When holes in the valence band of Ruddlesden-Popper Ba₃Zr₂S₇ (space group #139) is calculated with HSE06+SOC, the Seebeck coefficient (1e+18 cm⁻³ doping, 300 K) is 555 μV/K, the Seebeck coefficient (1e+19 cm⁻³ doping, 300 K) is 358 μV/K, the Seebeck coefficient (1e+20 cm⁻³ doping, 300 K) is 176 μV/K and the Seebeck coefficient (1e+21 cm⁻³ doping, 300 K) is 91 μV/K.

When holes in the valence band of Mg₂CdTeSe₂ (space group #36) is calculated with HSE06+SOC, the Seebeck coefficient (1e+18 cm⁻³ doping, 300 K) is 558 μV/K, the Seebeck coefficient (1e+19 cm⁻³ doping, 300 K) is 364 μV/K, the Seebeck coefficient (1e+20 cm⁻³ doping, 300 K) is 192 μV/K and the Seebeck coefficient (1e+21 cm⁻³ doping, 300 K) is 62 μV/K.

We ran r2SCAN+SOC on conduction electrons in beta-ZnB₄O₇ and found that its Seebeck coefficient (1e+18 cm⁻³ doping, 300 K) is -444 μV/K, its Seebeck coefficient (1e+19 cm⁻³ doping, 300 K) is -251 μV/K, its Seebeck coefficient (1e+20 cm⁻³ doping, 300 K) is -92 μV/K and its Seebeck coefficient (1e+21 cm⁻³ doping, 300 K) is -26 μV/K.

We ran HSE06+SOC on conduction electrons in Ba₂VO₂F₅ (space group #2) (remark: The electrons are so heavy that they may hop rather than move in bands, which the calculation assumes) and found that its Seebeck coefficient (1e+18 cm⁻³ doping, 300 K) is -778 μV/K, its Seebeck coefficient (1e+19 cm⁻³ doping, 300 K) is -579 μV/K, its Seebeck coefficient (1e+20 cm⁻³ doping, 300 K) is -380 μV/K and its Seebeck coefficient (1e+21 cm⁻³ doping, 300 K) is -176 μV/K.

We ran r2SCAN+SOC on conduction electrons in CuPt-ordered GaAs₀.₅P₀.₅ and found that its Seebeck coefficient (1e+18 cm⁻³ doping, 300 K) is -359 μV/K, its Seebeck coefficient (1e+19 cm⁻³ doping, 300 K) is -218 μV/K, its Seebeck coefficient (1e+20 cm⁻³ doping, 300 K) is -109 μV/K and its Seebeck coefficient (1e+21 cm⁻³ doping, 300 K) is -49 μV/K.

When holes in the valence band of Ca₂VN₃ (space group #15) is calculated with HSE06+SOC, the Seebeck coefficient (1e+18 cm⁻³ doping, 300 K) is 625 μV/K, the Seebeck coefficient (1e+19 cm⁻³ doping, 300 K) is 428 μV/K, the Seebeck coefficient (1e+20 cm⁻³ doping, 300 K) is 244 μV/K and the Seebeck coefficient (1e+21 cm⁻³ doping, 300 K) is 96 μV/K.

When holes in the valence band of ordered Sr₀.₈Ca₀.₂F₂ (space group #87) is calculated with r2SCAN+SOC, the Seebeck coefficient (1e+18 cm⁻³ doping, 300 K) is 762 μV/K, the Seebeck coefficient (1e+19 cm⁻³ doping, 300 K) is 564 μV/K, the Seebeck coefficient (1e+20 cm⁻³ doping, 300 K) is 367 μV/K and the Seebeck coefficient (1e+21 cm⁻³ doping, 300 K) is 183 μV/K.

We ran HSE06+SOC on holes in the valence band of Cd₃BeSe₄ (space group #215) and found that its Seebeck coefficient (1e+18 cm⁻³ doping, 300 K) is 578 μV/K, its Seebeck coefficient (1e+19 cm⁻³ doping, 300 K) is 380 μV/K, its Seebeck coefficient (1e+20 cm⁻³ doping, 300 K) is 191 μV/K and its Seebeck coefficient (1e+21 cm⁻³ doping, 300 K) is 68 μV/K.

We ran r2SCAN+SOC on conduction electrons in RuSbAs (space group #31) (remark: The undoped crystal's own electrons and holes change the coefficient by 10 μV/K or more up to 10¹⁹ per cm³ at 600 K and up to 10²⁰ at 900 K, and the second set's often at heavier doping and lower temperature too. Those values, of which some even have their sign reversed, hang on the gap, and on giving electrons and holes the same relaxation time. r2SCAN usually makes a gap too narrow. HSE06 gives these bands a gap of 0.72 eV) and found that its Seebeck coefficient (1e+18 cm⁻³ doping, 300 K) is -511 μV/K, its Seebeck coefficient (1e+19 cm⁻³ doping, 300 K) is -319 μV/K, its Seebeck coefficient (1e+20 cm⁻³ doping, 300 K) is -153 μV/K and its Seebeck coefficient (1e+21 cm⁻³ doping, 300 K) is -48 μV/K.

We ran HSE06+SOC on holes in BaAgBiSe3 (space group P21/m) and found that its Seebeck coefficient (1e+18 cm⁻³ doping, 300 K) is 594 μV/K, its Seebeck coefficient (1e+19 cm⁻³ doping, 300 K) is 396 μV/K, its Seebeck coefficient (1e+20 cm⁻³ doping, 300 K) is 200 μV/K and its Seebeck coefficient (1e+21 cm⁻³ doping, 300 K) is 19 μV/K.

We ran HSE06+SOC on conduction electrons in MoO₃ (space group #33) and found that its Seebeck coefficient (1e+18 cm⁻³ doping, 300 K) is -546 μV/K, its Seebeck coefficient (1e+19 cm⁻³ doping, 300 K) is -352 μV/K, its Seebeck coefficient (1e+20 cm⁻³ doping, 300 K) is -188 μV/K and its Seebeck coefficient (1e+21 cm⁻³ doping, 300 K) is -69 μV/K.

We ran HSE06+SOC on conduction electrons in Lu₂WO₆ (space group #13) (remark: The electrons are so heavy that they may hop rather than move in bands, which the calculation assumes) and found that its Seebeck coefficient (1e+18 cm⁻³ doping, 300 K) is -701 μV/K, its Seebeck coefficient (1e+19 cm⁻³ doping, 300 K) is -503 μV/K, its Seebeck coefficient (1e+20 cm⁻³ doping, 300 K) is -306 μV/K and its Seebeck coefficient (1e+21 cm⁻³ doping, 300 K) is -125 μV/K.

We ran r2SCAN+SOC on holes in the valence band of Ti₂Pt₂GaSb (space group #122) (remark: The undoped crystal's own electrons and holes change the coefficient by 10 μV/K or more up to 10¹⁸ per cm³ at 600 K and up to 10¹⁹ at 900 K, and the second set's often at heavier doping and lower temperature too. Those values hang on the gap, and on giving electrons and holes the same relaxation time. HSE06 gives these bands a gap of 1.34 eV) and found that its Seebeck coefficient (1e+18 cm⁻³ doping, 300 K) is 623 μV/K, its Seebeck coefficient (1e+19 cm⁻³ doping, 300 K) is 425 μV/K, its Seebeck coefficient (1e+20 cm⁻³ doping, 300 K) is 233 μV/K and its Seebeck coefficient (1e+21 cm⁻³ doping, 300 K) is 79 μV/K.

When holes in the valence band of K₂Ba₃Cu₂Sb₂S₁₀ (space group #12) is calculated with r2SCAN+SOC (remark: The undoped crystal's own electrons and holes change the coefficient by 10 μV/K or more up to 10¹⁸ per cm³ at 900 K, and the second set's often at heavier doping and lower temperature too. Those values hang on the gap, and on giving electrons and holes the same relaxation time. r2SCAN usually makes a gap too narrow. HSE06 gives these bands a gap of 2.23 eV), the Seebeck coefficient (1e+18 cm⁻³ doping, 300 K) is 658 μV/K, the Seebeck coefficient (1e+19 cm⁻³ doping, 300 K) is 459 μV/K, the Seebeck coefficient (1e+20 cm⁻³ doping, 300 K) is 261 μV/K and the Seebeck coefficient (1e+21 cm⁻³ doping, 300 K) is 68 μV/K.

When holes in rock-salt LaP (space group Fm-3m) is calculated with HSE06+SOC, the Seebeck coefficient (1e+18 cm⁻³ doping, 300 K) is -59 μV/K, the Seebeck coefficient (1e+19 cm⁻³ doping, 300 K) is 178 μV/K, the Seebeck coefficient (1e+20 cm⁻³ doping, 300 K) is 91 μV/K and the Seebeck coefficient (1e+21 cm⁻³ doping, 300 K) is 48 μV/K.

When holes in the valence band of BaCaGeS₄ (space group #11) is calculated with r2SCAN+SOC, the Seebeck coefficient (1e+18 cm⁻³ doping, 300 K) is 567 μV/K, the Seebeck coefficient (1e+19 cm⁻³ doping, 300 K) is 371 μV/K, the Seebeck coefficient (1e+20 cm⁻³ doping, 300 K) is 191 μV/K and the Seebeck coefficient (1e+21 cm⁻³ doping, 300 K) is 44 μV/K.